According to DFT (LDA), Zn<sub>3</sub>STe<sub>2</sub> (C222) (P2 configuration) (remark: doubtful: it includes the strain energy of another functional's geometry) has an energy relative to the ordered C222 structure of 0.051 meV/atom.

According to hybrid DFT (HSE06), NiCo<sub>3</sub>Lu<sub>2</sub>Si<sub>4</sub> (Ibam) (Ibam configuration, 25% heteroatomic pairs) (remark: doubtful: it includes the strain energy of another functional's geometry) has an energy relative to the ordered C222 structure of -15.38 meV/atom.